Relaxed structures from a DFT study of an N vacancy near the interface of HfO2 on GaN(0001)

They can include metastable forms and reference structures, such as a clean host or a free molecule. Learned potentials proposed many of the starting structures, and made any amorphous part.

A periodic cell (Ga150H8Hf72N149O146, charge +3), relaxed in HSE06:
525
Lattice="11.037 11.47 0 -11.92 11.47 0 0.3635 -0.1144 23.3649" pbc="T T T"
N -1.164 7.892 0.043
N -2.527 2.628 0.103
N -6.591 6.406 0.15
N 4.904 6.408 0.144
N -10.482 10.269 0.098
N 1.04 10.313 0.061
N -5.189 11.897 0.085
N 6.284 11.904 0.081
N -2.962 14.074 0.098
N -6.14 14.87 0.093
N 5.336 14.875 0.091
N 2.128 15.452 0.116
N 1.388 18.501 0.132
N -1.669 19.351 0.089
N 0.593 1.636 0.172
N 2.585 4.002 0.171
N -0.484 4.738 0.207
N 1.925 7.03 0.185
N -4.458 8.645 0.204
N 7.009 8.65 0.21
N -7.31 9.354 0.22
N 0.126 13.056 0.221
N -0.935 16.192 0.151
N -3.443 5.663 0.272
N 4.18 9.365 0.257
N -2.135 10.929 0.332
N 9.342 10.949 0.316
N -8.251 12.467 0.333
N -3.903 17.11 0.269
N 3.241 12.474 0.382
Ga 4.386 4.591 0.728
Ga -2.62 9.071 0.659
Ga -8.681 10.613 0.747
Ga 2.831 10.625 0.734
Ga 3.927 16.056 0.725
Ga 0.111 19.912 0.689
Ga -3.089 20.566 0.714
Ga -0.745 2.933 0.828
Ga -3.93 3.808 0.775
Ga 1.275 5.297 0.79
Ga -1.602 6.149 0.788
Ga -5.626 10.09 0.831
Ga 5.86 10.092 0.846
Ga -3.428 12.323 0.788
Ga 8.051 12.333 0.776
Ga -1.183 14.388 0.827
Ga -4.369 15.266 0.779
Ga 0.822 16.739 0.797
Ga -2.078 17.585 0.814
Ga -4.841 6.873 0.937
Ga 3.598 7.637 0.909
Ga -6.525 13.113 0.853
Ga 4.968 13.121 0.863
Ga -9.654 13.689 0.907
Ga 1.807 13.684 0.896
Ga -5.266 18.34 0.939
Ga 3.095 19.083 0.899
Ga -11.801 11.416 0.963
Ga -0.325 11.37 0.965
N 4.452 4.593 2.74
N -2.592 9.151 2.708
N -8.747 10.678 2.742
N 8.038 12.241 2.746
N 4.004 16.051 2.725
N 0.076 19.873 2.695
N -3.028 20.619 2.716
N -0.792 3.014 2.804
N -3.9 3.813 2.751
N 1.357 5.324 2.782
N -1.693 6.106 2.774
N -4.807 6.865 2.847
N 3.605 7.644 2.848
N -5.661 9.995 2.785
N 5.837 9.986 2.807
N 2.751 10.673 2.757
N -3.44 12.233 2.757
N -6.538 13.021 2.79
N 4.963 13.021 2.8
N -9.645 13.719 2.839
N 1.831 13.731 2.84
N -1.249 14.487 2.794
N -4.339 15.293 2.756
N 0.919 16.794 2.761
N -2.134 17.581 2.771
N -5.227 18.341 2.846
N 3.133 19.1 2.82
N -11.846 11.43 2.863
N -0.374 11.402 2.875
Ga -2.568 2.534 3.412
Ga 2.73 4.01 3.414
Ga -0.394 4.793 3.434
Ga -3.498 5.557 3.43
Ga 4.966 6.325 3.448
Ga -4.406 8.686 3.403
Ga 7.154 8.68 3.416
Ga -7.434 9.428 3.396
Ga 4.095 9.44 3.439
Ga -10.496 10.149 3.41
Ga -2.179 10.926 3.433
Ga 9.323 10.921 3.402
Ga -5.209 11.759 3.425
Ga 6.294 11.752 3.433
Ga -8.298 12.442 3.408
Ga 3.218 12.511 3.413
Ga -3.021 14.016 3.415
Ga -6.11 14.807 3.397
Ga 5.357 14.818 3.397
Ga 2.256 15.548 3.408
Ga -0.832 16.292 3.413
Ga -3.878 17.062 3.43
Ga 4.439 17.813 3.425
Ga 1.351 18.585 3.398
Ga -1.688 19.375 3.375
Ga 0.507 1.746 3.468
Ga -1.642 7.793 3.549
Ga 0.056 13.279 3.466
Ga 2.094 6.836 3.567
Ga 1.098 10.527 3.587
N -6.11 14.785 5.35
N 5.367 14.786 5.348
N -1.7 19.359 5.346
N 0.505 1.765 5.404
N -2.575 2.533 5.373
N 2.711 4.073 5.368
N -0.382 4.823 5.388
N -3.457 5.6 5.376
N 4.919 6.362 5.386
N 1.829 7.113 5.402
N -1.267 7.889 5.386
N -4.337 8.655 5.357
N 7.14 8.653 5.37
N -7.427 9.409 5.351
N 4.058 9.415 5.383
N 0.966 10.172 5.414
N -2.149 10.93 5.375
N 9.332 10.931 5.358
N -5.212 11.713 5.364
N 6.269 11.716 5.373
N -8.309 12.463 5.355
N 3.166 12.46 5.358
N 0.06 13.228 5.4
N -3.016 14.001 5.375
N 2.267 15.536 5.363
N -0.825 16.29 5.373
N -3.901 17.067 5.379
N 4.475 17.829 5.368
N 1.374 18.584 5.358
N 0.517 21.633 5.365
Ga 2.283 2.262 5.988
Ga -0.817 3.031 6.04
Ga 4.487 4.573 6.005
Ga -4.804 6.875 6.009
Ga 6.7 6.877 6.022
Ga 0.5 8.385 6.034
Ga 8.904 9.155 6.021
Ga -5.676 9.929 5.999
Ga 5.837 9.93 6.017
Ga -8.755 10.675 5.99
Ga 11.1 11.435 5.993
Ga -0.411 11.467 6.046
Ga -3.465 12.224 6.021
Ga 8.033 12.21 6.016
Ga -6.543 12.987 5.972
Ga 4.946 12.99 5.979
Ga 1.84 13.748 5.991
Ga -1.262 14.525 6.04
Ga -4.341 15.282 6.002
Ga 7.135 15.272 6
Ga 4.035 16.049 5.991
Ga 0.937 16.808 6.009
Ga -2.133 17.583 6.012
Ga 3.14 19.102 5.992
Ga 0.055 19.856 6.009
Ga 1.371 5.297 6.059
Ga -1.702 6.07 6.058
Ga 3.631 7.647 6.054
Ga -2.614 9.184 6.069
Ga 2.773 10.691 6.053
N 2.284 2.273 7.926
N 4.491 4.576 7.939
N -5.672 9.911 7.941
N -8.76 10.676 7.933
N 11.096 11.454 7.942
N -6.531 12.967 7.906
N 4.944 12.965 7.91
N 1.839 13.738 7.928
N -4.333 15.271 7.949
N 7.146 15.272 7.944
N 4.048 16.043 7.928
N 3.138 19.096 7.949
N -0.805 3.05 8.006
N 1.383 5.335 7.995
N -1.699 6.104 7.991
N -4.8 6.878 7.961
N 6.678 6.877 7.975
N 3.585 7.631 7.986
N 0.491 8.386 7.967
N -2.585 9.16 7.996
N 8.893 9.157 7.976
N 5.808 9.913 7.958
N 2.724 10.68 7.97
N -0.383 11.455 7.97
N -3.449 12.195 7.967
N 8.028 12.196 7.964
N -1.248 14.516 8.006
N 0.938 16.803 7.971
N -2.144 17.574 7.971
N 0.044 19.853 7.964
Ga -8.297 12.467 8.528
Ga -6.11 14.745 8.539
Ga 5.365 14.747 8.532
Ga 2.286 15.523 8.543
Ga 0.535 1.746 8.591
Ga 2.738 4.043 8.561
Ga -3.485 5.595 8.588
Ga 4.917 6.351 8.617
Ga 1.824 7.122 8.629
Ga -4.361 8.662 8.643
Ga 7.134 8.662 8.646
Ga -7.436 9.407 8.585
Ga 4.059 9.414 8.625
Ga 0.944 10.187 8.584
Ga 9.357 10.927 8.635
Ga -5.229 11.686 8.581
Ga 6.255 11.69 8.591
Ga 3.183 12.484 8.556
Ga 0.094 13.232 8.61
Ga -3.028 13.978 8.589
Ga 8.452 13.974 8.582
Ga -0.827 16.321 8.639
Ga -3.914 17.067 8.591
Ga 4.461 17.827 8.589
Ga 1.377 18.592 8.597
Ga -1.723 19.353 8.641
Ga 0.5 21.65 8.552
Ga -0.382 4.841 8.66
Ga -1.282 7.885 8.66
Ga -2.13 10.937 8.661
N -8.273 12.47 10.447
N 2.764 4.033 10.489
N -3.502 5.586 10.526
N -7.449 9.409 10.536
N 0.937 10.197 10.505
N -5.218 11.664 10.519
N 6.258 11.671 10.531
N 3.202 12.483 10.471
N 8.451 13.952 10.546
N -6.109 14.724 10.46
N 5.371 14.723 10.452
N 2.319 15.506 10.475
N -3.945 17.056 10.536
N 4.436 17.824 10.549
N 0.492 21.66 10.483
N 0.565 1.759 10.56
N 4.88 6.352 10.574
N 1.799 7.118 10.597
N -1.287 7.882 10.604
N -4.363 8.674 10.587
N 7.114 8.671 10.596
N 4.032 9.416 10.566
N -2.1 10.934 10.611
N 9.378 10.932 10.595
N 0.123 13.236 10.574
N -3.031 13.951 10.556
N -0.821 16.325 10.644
N 1.353 18.583 10.575
N -1.735 19.348 10.597
N -0.371 4.855 10.653
Ga 7.105 15.252 11.039
Ga 2.372 2.255 11.112
Ga -0.806 3.022 11.062
Ga 4.525 4.524 11.134
Ga 1.473 5.276 11.146
Ga -4.815 6.89 11.139
Ga 0.47 8.45 11.133
Ga -8.774 10.71 11.06
Ga 2.709 10.722 11.092
Ga -6.521 12.955 11.143
Ga 1.927 13.743 11.133
Ga -1.251 14.5 11.075
Ga -4.376 15.254 11.055
Ga 4.081 15.998 11.106
Ga 1.02 16.748 11.121
Ga 0.025 19.913 11.107
Ga 6.669 6.889 11.165
Ga 3.569 7.654 11.204
Ga 11.138 11.44 11.236
Ga -3.483 12.137 11.168
Ga 8.002 12.136 11.159
Ga 4.958 12.963 11.167
Ga 3.117 19.121 11.179
Ga -1.779 6.119 11.288
Ga -2.603 9.156 11.345
Ga 8.881 9.157 11.34
Ga -5.714 9.936 11.259
Ga 5.777 9.939 11.277
Ga -0.341 11.452 11.261
Ga -2.222 17.591 11.297
O -8.99 11.011 12.841
O -0.888 2.786 12.908
O 2.075 5.277 12.948
H -2.625 9.246 12.899
H 8.857 9.255 12.895
O 2.496 11.038 12.867
O -6.534 12.724 12.943
O -1.331 14.262 12.922
O -4.42 15.141 12.919
O 7.057 15.139 12.902
O 4.347 15.685 12.93
O 1.596 16.731 12.936
O 2.504 2.347 12.996
O -2.239 6.248 13.048
O -5.088 6.88 12.975
O 6.395 6.872 13.004
O 0.637 8.633 12.995
O 4.932 12.739 12.966
O 2.05 13.877 13.024
O -7.125 15.695 12.959
O 0.182 20.083 12.98
O 3.396 7.863 13.084
O -5.853 9.915 13.115
O 5.654 9.921 13.134
O -11.589 11.533 13.11
O -0.111 11.555 13.127
O -3.621 12.071 13.086
O 7.864 12.076 13.079
O -2.67 17.713 13.068
O 2.931 19.321 13.062
Hf 0.691 1.916 13.943
Hf 1.54 7.051 13.898
Hf -3.115 13.929 13.887
Hf 8.364 13.938 13.877
Hf 1.073 18.5 13.884
Hf 0.245 13.401 13.987
Hf -5.055 5.085 14.064
Hf -7.995 12.273 14.119
Hf -5.483 16.551 14.109
Hf -6.362 8.017 14.165
Hf 5.128 8.019 14.208
Hf 3.482 12.289 14.169
Hf -10.263 10.186 14.306
Hf 1.226 10.207 14.337
Hf 2.883 15.802 14.316
Hf 3.35 4.352 14.356
O 4.707 6.028 14.646
Hf -4.622 11.061 14.599
Hf 6.872 11.077 14.596
O 4.245 17.487 14.598
O -0.049 5.993 14.656
O -0.5 17.45 14.689
O -2.524 4.106 15.015
Hf -2.063 6.199 14.981
O -4.689 8.993 14.958
O 6.792 9.009 14.999
O -2.98 15.564 15.039
Hf -2.512 17.66 15.005
O 1.467 3.414 15.122
O -8.413 10.442 15.136
O 1.448 12.286 15.147
O 3.088 10.45 15.163
O -10.042 12.291 15.156
O 1.026 14.876 15.211
O -1.018 1.835 15.343
O 2.413 5.924 15.422
O -1.484 13.3 15.351
O -7.928 13.967 15.408
O 3.534 13.998 15.444
O 1.953 17.368 15.419
O 1.434 8.302 15.476
O -6.364 11.832 15.533
O 5.136 11.843 15.549
O -4.198 13.179 15.503
O 7.31 13.194 15.504
O 0.981 19.749 15.463
O -4.062 6.309 15.55
O -4.507 17.745 15.581
O -0.156 10.181 15.794
O -5.956 15.56 15.815
O 5.577 15.553 15.758
O -0.597 21.653 15.78
O -2.968 10.711 15.862
O 8.527 10.739 15.877
O -7.217 8.356 16.092
O 4.247 8.356 16.134
O -1.803 7.937 16.228
O -2.244 19.421 16.208
Hf 0.681 4.921 16.273
Hf 0.231 16.421 16.332
Hf -3.675 8.825 16.639
Hf 7.831 8.872 16.668
Hf -1.247 11.638 16.662
Hf 10.265 11.665 16.669
Hf -5.901 13.668 16.688
Hf 5.561 13.684 16.687
O -1.526 5.28 16.804
Hf -7.312 10.355 16.826
O -1.972 16.738 16.849
Hf -2.146 3.127 16.86
Hf 4.181 10.367 16.859
Hf -9.381 13.604 16.921
Hf -2.578 14.606 16.878
Hf 2.071 13.668 17.011
Hf 2.516 18.58 16.992
Hf 2.949 7.09 17.051
Hf 0.01 8.571 17.141
O -5.272 10.142 17.121
Hf -0.455 20.064 17.126
O 2.44 4.238 17.249
O 6.207 10.136 17.17
O 4.17 17.295 17.289
Hf -4.841 5.447 17.369
O 4.566 5.856 17.408
O 0.785 6.558 17.424
O 1.945 15.8 17.381
Hf -5.299 16.917 17.44
O 0.376 12.693 17.524
O 0.266 18.078 17.5
O 0.846 1.269 17.57
O -0.175 3.665 17.626
O -4.403 14.905 17.57
O 7.078 14.921 17.569
O -0.59 15.099 17.63
O -8.402 11.924 17.699
O 3.091 11.973 17.69
O 1.619 20.363 17.843
O -4.672 7.492 17.872
O 6.915 7.484 17.898
O 2.036 8.849 17.918
O -2.136 12.912 18.021
O 9.349 12.921 18.011
O -7.591 14.193 18.136
O 3.974 14.29 18.083
O -0.882 10.176 18.165
O -1.287 21.666 18.169
O -5.803 12.375 18.347
O 5.643 12.377 18.349
O -3.317 9.52 18.648
O 8.197 9.58 18.666
Hf 3.727 4.587 18.818
Hf -1.141 5.577 18.791
O -3.082 5.85 18.762
O -7.078 9.866 18.845
Hf 3.365 16.185 18.786
O -3.561 17.208 18.844
O 4.382 9.827 18.872
Hf -1.59 17.057 18.858
O -0.78 7.594 19.081
Hf -5.106 10.547 19.133
O 2.625 18.186 19.067
O -1.596 19.081 19.128
Hf 0.034 2.321 19.2
O 2.938 6.65 19.222
Hf 6.363 10.555 19.172
Hf -0.402 13.729 19.172
O -6.127 16.213 19.231
O 5.415 16.319 19.23
O 1.707 14.155 19.337
O 1.966 3.117 19.451
O -1.462 3.732 19.644
Hf -7.577 12.494 19.624
Hf 3.864 12.616 19.588
Hf -3.739 7.559 19.705
Hf -8.633 8.902 19.695
O -1.852 15.171 19.673
Hf -3.986 19.05 19.693
Hf 2.832 8.941 19.764
Hf -1.856 10.45 19.914
Hf 9.65 10.491 19.93
O -0.048 0.572 20.267
O 2.269 10.734 20.315
O -0.558 12.02 20.264
O -5.108 8.915 20.447
O 6.456 8.904 20.423
O -9.089 10.702 20.374
O -3.562 11.597 20.401
O 7.904 11.639 20.417
O -6.184 11.475 20.746
O 5.247 11.52 20.736
O -6.372 13.905 20.719
O 5.07 13.964 20.69
O 0.904 16.56 20.747
O 0.882 19.349 20.814
O -2.468 8.655 20.878
O 3.45 16.172 20.949
O 3.875 4.646 20.978
O -1.506 5.889 21.037
O -2.889 20.236 21.003
O 1.264 5.222 21.118
Hf -0.69 7.757 21.142
O -7.511 7.916 21.139
Hf -5.758 15.811 21.123
Hf 5.676 15.858 21.134
O -1.867 17.353 21.087
O -4.665 6.446 21.195
O 1.376 8.007 21.196
O 4.021 7.995 21.162
O -9.035 12.986 21.212
O -5.057 17.909 21.161
O -0.749 21.336 21.207
O 0.077 2.83 21.321
O -0.391 9.858 21.262
O -0.233 14.274 21.301
O -3.984 14.838 21.276
O 7.456 14.856 21.274
Hf -1.109 19.3 21.284
Hf 2.772 6.375 21.416
O 2.496 12.93 21.365
Hf 1.703 14.806 21.426
Hf 2.16 17.904 21.413
Hf 2.007 3.355 21.526
Hf -4.809 12.77 21.478
Hf 6.628 12.789 21.475
Hf -10.472 11.408 21.575
Hf 0.947 11.474 21.558
Hf -1.556 3.926 21.672
Hf -1.911 15.377 21.685
Hf 5.821 8.017 22.048
Hf -5.753 8.034 22.092
H -3.2 5.787 22.649
H -3.646 17.218 22.642
H -1.658 10.822 22.688
H 9.8 10.827 22.671
H -7.94 12.467 22.684
H 3.53 12.462 22.729
Ga 1.073 8.35 23.255
